A Fe substitutional on Cr (Fe_Cr) in tetragonal Ta3CrC4 in P4/mmm (1 in every 4 substituted) was studied in DFT-r2SCAN (remark: doubtful: it includes the strain energy of another functional's geometry), where its substitutional energy equals 1.38 eV.
A vanadium substitutional on Ta (site 2 of 2) in hexagonal SrTa4O11 in P6_322 (1 in every 8 substituted) was studied in DFT-PBEsol, where its substitutional energy equals 2.57 eV.
A Sn substitutional on Mg (Sn_Mg) in trigonal SrMgAu2Ga2 in P-3m1 (1 in every 9 substituted) was studied in DFT-PBEsol (remark: doubtful), where its substitutional energy equals 1.02 eV.
A Fe substitutional on Zn (Fe_Zn) in monoclinic zinc tungstate in P2/c (1 in every 4 substituted) was studied in MS0 (remark: doubtful: it includes the strain energy of another functional's geometry), where its substitutional energy equals 0.28 eV.
Within PET-OMat-S (machine-learned potential), a Mn substitutional on Bi (Mn_Bi) (5-fold site) in orthorhombic Ba2Ag4Bi3Sb in C222 (1 in every 9 substituted) is found to have a substitutional energy of 1.96 eV.
Within rev-vdW-DF2, a Bi substitutional on Sc (Bi_Sc) in rhombohedral ScHCl in R-3m (1 in every 8 substituted) (remark: doubtful: it includes the strain energy of another functional's geometry) is found to have a substitutional energy of 4.56 eV.
Within optB86b-vdW, a Nb substitutional on Si (Nb_Si) in tetragonal dizirconium silicide in I4/mcm (1 in every 8 substituted) (remark: doubtful: it includes the strain energy of another functional's geometry) is found to have a substitutional energy of 3.41 eV.
A Sn substitutional on As (Sn_As) (site 2 of 2) in tetragonal In4As3Sb in P-4m2 (1 in every 12 substituted) was studied in r²SCAN+D3(BJ), where its substitutional energy equals 1.47 eV.
Within DFT-PBEsol, a Fe substitutional on Pt (Fe_Pt) in cubic V7Pt in Im-3m (1 in every 4 substituted) is found to have a substitutional energy of 0.75 eV.
A Ta substitutional on W (Ta_W) (next to 8 W) in cubic W3Mo in Fm-3m (1 in every 24 substituted) was studied in BEEF-vdW (remark: doubtful: it includes the strain energy of another functional's geometry), where its substitutional energy equals -0.38 eV.
Within DFT-PBEsol, an O substitutional on S (O_S) (next to 4 Sn and 2 Sr) in orthorhombic SrSnS2 in Pmc2_1 (1 in every 16 substituted) is found to have a substitutional energy of -0.91 eV.
A Nb substitutional on Bi (Nb_Bi) in rhombohedral bismuth ferrite in R3c (1 in every 8 substituted) was studied in r²SCAN+rVV10 (remark: doubtful: it includes the strain energy of another functional's geometry), where its substitutional energy equals -2.31 eV.